Computed values

| Compound | Space group | Theory | Result |
|---|---|---|---|
| CaSnSe3 | R-3, No. 148 | r2SCAN+rVV10 | one-dimensional r.m.s. amplitude of vibration of calcium atoms at 0 K 0.055 angstrom; one-dimensional r.m.s. amplitude of vibration of tin atoms at 0 K 0.040 angstrom; one-dimensional r.m.s. amplitude of vibration of selenium atoms at 0 K 0.046 angstrom |
| LiNbO3-type LiUO3 | - | r2SCAN+U | one-dimensional r.m.s. amplitude of vibration of lithium atoms at 0 K 0.108 angstrom; one-dimensional r.m.s. amplitude of vibration of uranium atoms at 0 K 0.026 angstrom; one-dimensional r.m.s. amplitude of vibration of oxygen atoms at 0 K 0.062 angstrom |
| SnGeO4 | Cmmm, No. 65 | r²SCAN | one-dimensional r.m.s. amplitude of vibration of tin atoms at 0 K 0.029 angstrom; one-dimensional r.m.s. amplitude of vibration of germanium atoms at 0 K 0.033 angstrom; one-dimensional r.m.s. amplitude of vibration of oxygen atoms at 0 K 0.052 angstrom |
| GaPO4 | C2221 | r²SCAN | one-dimensional r.m.s. amplitude of vibration of gallium atoms at 0 K 0.042 angstrom; one-dimensional r.m.s. amplitude of vibration of phosphorus atoms at 0 K 0.043 angstrom; one-dimensional r.m.s. amplitude of vibration of oxygen atoms at 0 K 0.064 angstrom |
| NaSr2IO6 | P21/c, No. 14 | r²SCAN | one-dimensional r.m.s. amplitude of vibration of sodium atoms at 0 K 0.057 angstrom; one-dimensional r.m.s. amplitude of vibration of strontium atoms at 0 K 0.042 angstrom; one-dimensional r.m.s. amplitude of vibration of iodine atoms at 0 K 0.029 angstrom; one-dimensional r.m.s. amplitude of vibration of oxygen atoms at 0 K 0.060 angstrom |
| alpha-BaCu2Se2 | - | r²SCAN | one-dimensional r.m.s. amplitude of vibration of barium atoms at 0 K 0.039 angstrom; one-dimensional r.m.s. amplitude of vibration of copper atoms at 0 K 0.055 angstrom; one-dimensional r.m.s. amplitude of vibration of selenium atoms at 0 K 0.042 angstrom |
| HfTeSe | C2/m | r2SCAN+rVV10 | one-dimensional r.m.s. amplitude of vibration of hafnium atoms at 0 K 0.035 angstrom; one-dimensional r.m.s. amplitude of vibration of tellurium atoms at 0 K 0.037 angstrom; one-dimensional r.m.s. amplitude of vibration of selenium atoms at 0 K 0.041 angstrom |
| Cs2SrCd2Te4 | C2/m, No. 12 | r2SCAN+rVV10 | one-dimensional r.m.s. amplitude of vibration of cesium atoms at 0 K 0.051 angstrom; one-dimensional r.m.s. amplitude of vibration of strontium atoms at 0 K 0.047 angstrom; one-dimensional r.m.s. amplitude of vibration of cadmium atoms at 0 K 0.047 angstrom; one-dimensional r.m.s. amplitude of vibration of tellurium atoms at 0 K 0.044 angstrom |
| MnFe3Te4 | Cm | r²SCAN | one-dimensional r.m.s. amplitude of vibration of manganese atoms at 0 K 0.048 angstrom; one-dimensional r.m.s. amplitude of vibration of iron atoms at 0 K 0.051 angstrom; one-dimensional r.m.s. amplitude of vibration of tellurium atoms at 0 K 0.042 angstrom |
| SrCaSeS | R3m, No. 160 | r2SCAN+rVV10 | one-dimensional r.m.s. amplitude of vibration of strontium atoms at 0 K 0.042 angstrom; one-dimensional r.m.s. amplitude of vibration of calcium atoms at 0 K 0.051 angstrom; one-dimensional r.m.s. amplitude of vibration of selenium atoms at 0 K 0.043 angstrom; one-dimensional r.m.s. amplitude of vibration of sulfur atoms at 0 K 0.053 angstrom |
| Ba11In6O3 | I4/mcm, No. 140 | r²SCAN | one-dimensional r.m.s. amplitude of vibration of barium atoms at 0 K 0.046 angstrom; one-dimensional r.m.s. amplitude of vibration of indium atoms at 0 K 0.047 angstrom; one-dimensional r.m.s. amplitude of vibration of oxygen atoms at 0 K 0.074 angstrom |
| LiErGe | P-62m, No. 189 | r²SCAN | one-dimensional r.m.s. amplitude of vibration of lithium atoms at 0 K 0.083 angstrom; one-dimensional r.m.s. amplitude of vibration of erbium atoms at 0 K 0.034 angstrom; one-dimensional r.m.s. amplitude of vibration of germanium atoms at 0 K 0.041 angstrom |